CoAg2Al2 [R3m], (11-20) surface, 5.6 Å film by HSE06 => DOS near E_F (about ±0.2 eV) 0.203 states/eV per atom, spin polarisation in the vicinity of the Fermi level 14.85 %, maximum spin magnetic moment on a single atom 1.988 μB
Fe5Ni, (010) film, about 15 Å thick ({110} on the underlying cubic axes), with Mn for the outermost Fe by PBEsol (remark: doubtful) => DOS near E_F (about ±0.2 eV) 1.281 states/eV per atom, spin polarisation in the vicinity of the Fermi level 9.20 %, maximum spin magnetic moment on a single atom 3.126 μB
CrHfP, (001)-oriented film, roughly 8 Å in thickness, outermost Hf sites occupied by Nb by r2SCAN (remark: doubtful) => DOS near E_F (about ±0.2 eV) 0.527 states/eV per atom, spin polarisation in the vicinity of the Fermi level -1.75 %, maximum spin magnetic moment on a single atom 3.008 μB
Pd2NiTe2 [Ibam], (010) surface, 16.9 Å film by PBEsol => DOS near E_F (about ±0.2 eV) 0.526 states/eV per atom
HfLa4As5 [I4], (100)-oriented surface, 4.7 Å slab by optB88-vdW => DOS near E_F (about ±0.2 eV) 0.655 states/eV per atom
Zn4Pd5Sc [P4/mmm] by r2SCAN => DOS near E_F (about ±0.2 eV) 0.316 states/eV per atom
RhNbSb [F-43m], (110)-oriented surface, 6.5 Å slab by r2SCAN (remark: doubtful) => DOS near E_F (about ±0.2 eV) 0.362 states/eV per atom, maximum spin magnetic moment on a single atom 0.231 μB
ZnAuFe [P4/nmm], (001)-oriented surface, 9.5 Å slab by PBEsol => DOS near E_F (about ±0.2 eV) 0.699 states/eV per atom, spin polarisation in the vicinity of the Fermi level -31.30 %, maximum spin magnetic moment on a single atom 2.229 μB
Ti4GeC2Bi [P-6m2], (11-20)-oriented surface, 4.7 Å slab by r2SCAN => DOS near E_F (about ±0.2 eV) 0.459 states/eV per atom
Ru2VMg [P4/mmm], (110)-oriented surface, 8.4 Å slab by HISS => DOS near E_F (about ±0.2 eV) 0.457 states/eV per atom
CuAu [Pm-3m], (110)-oriented surface, 10.8 Å slab by OFR2 => DOS near E_F (about ±0.2 eV) 0.339 states/eV per atom
Ir5Co4 [I4/mmm], (100) surface, 7.8 Å film by SOGGA (remark: not the ground state) => DOS near E_F (about ±0.2 eV) 1.491 states/eV per atom, spin polarisation in the vicinity of the Fermi level -5.29 %, maximum spin magnetic moment on a single atom 1.860 μB